## an intermediate of the gas-phase ligand exchange Rh(EtCp)(CO)2 + AlH3 → RhH(CO)2 + AlH2(EtCp), singlet, with both the old and the new bonds
r2SCAN-D4//ωB97X-D3(BJ) results
remark: not checked against measurements
enthalpy relative to the separated reactants at 298 K: -62.2 kJ mol⁻¹

## product complex of the gas-phase oxygen transfer WCp2 + N2O → WOCp2 + N2, spin triplet
r2SCAN-D4//ωB97X-D3(BJ) results
remark: not checked against measurements; strong spin-orbit coupling is left out
enthalpy relative to the separated reactants at 298 K: -268.8 kJ mol⁻¹

## product complex of the gas-phase protolysis InCp + HCl → InCl + CpH, multiplicity = 1
ωB97M-V//ωB97X-D3(BJ) results
remark: not checked against measurements
enthalpy relative to the separated reactants at 298 K: -60.3 kJ mol⁻¹

## gas-phase Al(N(CH$_3$)$_2$)3···Cl reactant complex of the abstraction giving Al(CH$_3$NCH$_2$)(N(CH$_3$)$_2$)2 + HCl, 2S+1 = 2
PW6B95-D3(BJ)//ωB97X-D3(BJ) results
remark: not checked against measurements
enthalpy relative to the separated reactants at 298 K: -280.9 kJ mol⁻¹

## the reactant complex of the gas-phase protolysis IrCl3 + H2O2 → Ir(OOH)Cl2 + HCl, triplet
ωB97M-V//ωB97X-D3(BJ) results
remark: not checked against measurements; strong spin-orbit coupling is left out
enthalpy relative to the separated reactants at 298 K: -111.5 kJ mol⁻¹

## reactant complex of the gas-phase protolysis Al(CH3CH(CH3)O)(CH3)2 + CH3OH → Al(CH3O)(CH3)2 + CH3CH(CH3)OH, multiplicity = 1
r2SCAN-D4//ωB97X-D3(BJ) results
remark: not checked against measurements
enthalpy relative to the separated reactants at 298 K: -85.7 kJ mol⁻¹

## intermediate of the gas-phase oxidative addition Rh(EtCp) + GeH4 → RhH(EtCp)(GeH3), triplet spin state, new bonds formed and old bonds not yet broken
PW6B95-D3(BJ)//ωB97X-D3(BJ) results
remark: not checked against measurements
enthalpy relative to the separated reactants at 298 K: -110.7 kJ mol⁻¹

## reactant complex of the gas-phase reaction Mo(cyclo[CH2CHCHCHCHCHCH])(CO)2 + Si(NH2)(OSiH3)3 → MoH(NHSi(OSiH3)3)(cyclo[CH2CHCHCHCHCHCH])(CO)2, singlet; second reactant: a molecular model of an amino group on oxide; surface modeled: silicon oxynitride
PW6B95-D3(BJ)//ωB97X-D3(BJ) results
remark: not checked against measurements
enthalpy relative to the separated reactants at 298 K: -123.5 kJ mol⁻¹

## reactant-side complex (gas-phase protolysis, W(NH$_2$)$_2$F$_4$ + NH$_3$ → W(NH$_2$)$_3$F$_3$ + HF), multiplicity = 1
PW6B95-D3(BJ)//ωB97X-D3(BJ) results
remark: not checked against measurements
enthalpy relative to the separated reactants at 298 K: -58.9 kJ mol⁻¹

## the reactant complex of the gas-phase protolysis In(CH3)3 + CH3C(O)OH → In(CH3C(O)O)(CH3)2 + CH4, singlet
ωB97M-V//ωB97X-D3(BJ) results
remark: not checked against measurements
enthalpy relative to the separated reactants at 298 K: -54.7 kJ mol⁻¹

## reactant-side complex (gas-phase protolysis, Ta(OH)I$_4$ + H$_2$O → Ta(OH)$_2$I$_3$ + HI), multiplicity = 1
PW6B95-D3(BJ)//ωB97X-D3(BJ) results
remark: not checked against measurements
enthalpy relative to the separated reactants at 298 K: -69.9 kJ mol⁻¹

## the product complex of the gas-phase protolysis Ru(acac)2(CO)2 + HI → Ru(acac)I(CO)2 + Hacac, singlet; Hacac: acetylacetone (enol), acac: acetylacetonate
PBE0-D3(BJ)//ωB97X-D3(BJ) results
remark: not checked against measurements
enthalpy relative to the separated reactants at 298 K: -84.7 kJ mol⁻¹

## the product complex of the gas-phase protolysis ReF6 + N2H4 → Re(NH2NH)F5 + HF, doublet
PBE0-D3(BJ)//ωB97X-D3(BJ) results
remark: not checked against measurements; spin-contaminated; strong spin-orbit coupling is left out
enthalpy relative to the separated reactants at 298 K: -131.5 kJ mol⁻¹

## an intermediate of the gas-phase ligand exchange GaHF2 + BH3 → GaH2F + BH2F, singlet, with both the old and the new bonds
r2SCAN-D4//ωB97X-D3(BJ) results
remark: not checked against measurements
enthalpy relative to the separated reactants at 298 K: -112.1 kJ mol⁻¹

## initial complex of CuCl with GeH$_4$ on the gas-phase ligand-exchange pathway to CuH + GeH$_3$Cl, multiplicity = 1
PW6B95-D3(BJ)//ωB97X-D3(BJ) results
remark: not checked against measurements
enthalpy relative to the separated reactants at 298 K: -88.2 kJ mol⁻¹

## entrance-channel complex of the gas-phase Hf(CH$_3$O)$_4$ + CH$_3$ → Hf(CH$_3$O)$_3$(HCHO) + CH$_4$ abstraction, 2S+1 = 2
r2SCAN-D4//ωB97X-D3(BJ) results
remark: not checked against measurements
enthalpy relative to the separated reactants at 298 K: -9.6 kJ mol⁻¹

## an intermediate of the gas-phase ligand exchange Co(EtCp)2 + AlH3 → CoH(EtCp) + AlH2(EtCp), doublet, with both the old and the new bonds
ωB97M-V//ωB97X-D3(BJ) results
remark: not checked against measurements
enthalpy relative to the separated reactants at 298 K: -60.3 kJ mol⁻¹

## the reactant complex of the gas-phase abstraction Al(CH3)3 + NH2 → Al(CH2)(CH3)2 + NH3, doublet
PW6B95-D3(BJ)//ωB97X-D3(BJ) results
remark: not checked against measurements
enthalpy relative to the separated reactants at 298 K: -132.8 kJ mol⁻¹

## post-reaction complex of the gas-phase protolysis RuF5 + HI → RuF4I + HF, S = 3/2
PBE0-D3(BJ)//ωB97X-D3(BJ) results
remark: not checked against measurements
enthalpy relative to the separated reactants at 298 K: -139.4 kJ mol⁻¹

## product complex (PC) for the ligand exchange SiCl$_3$CH$_2$CH$_3$(g) + Zn(C$_2$H$_5$)$_2$(g) → SiCl$_2$(CH$_2$CH$_3$)$_2$(g) + Zn(C$_2$H$_5$)Cl(g), multiplicity = 1
r2SCAN-D4//ωB97X-D3(BJ) results
remark: not checked against measurements
enthalpy relative to the separated reactants at 298 K: -111.2 kJ mol⁻¹

## initial complex of Sc(C$_2$H$_5$)Cl$_2$ with Zn(C$_2$H$_5$)$_2$ on the gas-phase ligand-exchange pathway to Sc(C$_2$H$_5$)$_2$Cl + Zn(C$_2$H$_5$)Cl, multiplicity = 1
ωB97M-V//ωB97X-D3(BJ) results
remark: not checked against measurements
enthalpy relative to the separated reactants at 298 K: -119.6 kJ mol⁻¹

## reactant complex of the gas-phase reaction Hf(CH3O)(MeCp)2(CH3) + HOSiH2OSiH2OH → Hf(OSiH2OSiH2OH)(CH3O)(MeCp)2 + CH4, singlet; path: direct proton transfer from the second OH; second reactant: a molecular model of a pair of neighbouring silanols; surface modeled: silica
r2SCAN-D4//ωB97X-D3(BJ) results
remark: not checked against measurements
enthalpy relative to the separated reactants at 298 K: -57.1 kJ mol⁻¹

## reactant complex (RC) of the protolysis Nb(OH)2F3(g) + H2O(g) → Nb(OH)3F2(g) + HF(g), S = 0
r2SCAN-D4//ωB97X-D3(BJ) results
remark: not checked against measurements
enthalpy relative to the separated reactants at 298 K: -66.0 kJ mol⁻¹

## the reactant complex of the gas-phase protolysis SnCl2 + PH3 → Sn(PH2)Cl + HCl, singlet
r2SCAN-D4//ωB97X-D3(BJ) results
remark: not checked against measurements
enthalpy relative to the separated reactants at 298 K: -46.2 kJ mol⁻¹

## reactant-side complex (gas-phase protolysis, Mo(NH$_2$)F$_5$ + NH$_3$ → Mo(NH$_2$)$_2$F$_4$ + HF), multiplicity = 1
r2SCAN-D4//ωB97X-D3(BJ) results
remark: not checked against measurements
enthalpy relative to the separated reactants at 298 K: -66.4 kJ mol⁻¹

## product complex of the gas-phase protolysis TaH2(CH3O)Cp2 + CH3OH → TaH(CH3O)2Cp2 + H2, multiplicity = 1
PW6B95-D3(BJ)//ωB97X-D3(BJ) results
remark: not checked against measurements
enthalpy relative to the separated reactants at 298 K: -56.6 kJ mol⁻¹

## the reactant complex of the gas-phase abstraction AlH(CH3)2 + O → AlH(CH2)(CH3) + OH, triplet
ωB97M-V//ωB97X-D3(BJ) results
remark: not checked against measurements
enthalpy relative to the separated reactants at 298 K: -156.2 kJ mol⁻¹

## product complex (PC) for the ligand exchange SnCl$_4$(g) + Ga(CH$_3$)$_3$(g) → Sn(CH$_3$)Cl$_3$(g) + Ga(CH$_3$)$_2$Cl(g), multiplicity = 1
PBE0-D3(BJ)//ωB97X-D3(BJ) results
remark: not checked against measurements
enthalpy relative to the separated reactants at 298 K: -127.7 kJ mol⁻¹

## intermediate in the gas-phase exchange of ligands between PtHCl(CO)$_2$ and SiH$_4$ to give PtH$_2$(CO)$_2$ and SiH$_3$Cl, singlet state, reacting bonds present: old Pt–Cl and new Pt–H only
ωB97M-V//ωB97X-D3(BJ) results
remark: not checked against measurements
enthalpy relative to the separated reactants at 298 K: -7.7 kJ mol⁻¹

## the product complex of the gas-phase ligand exchange AlF3 + Ga(CH3)3 → Al(CH3)F2 + Ga(CH3)2F, singlet
PBE0-D3(BJ)//ωB97X-D3(BJ) results
remark: not checked against measurements
enthalpy relative to the separated reactants at 298 K: -158.4 kJ mol⁻¹

## the reactant complex of the gas-phase abstraction Al(C2H5)3 + Br → Al(CH3CH)(C2H5)2 + HBr, doublet
PBE0-D3(BJ)//ωB97X-D3(BJ) results
remark: not checked against measurements
enthalpy relative to the separated reactants at 298 K: -185.3 kJ mol⁻¹

## initial complex of NbHCl$_4$ with AlH$_3$ on the gas-phase ligand-exchange pathway to NbH$_2$Cl$_3$ + AlH$_2$Cl, multiplicity = 1
r2SCAN-D4//ωB97X-D3(BJ) results
remark: not checked against measurements
enthalpy relative to the separated reactants at 298 K: -113.0 kJ mol⁻¹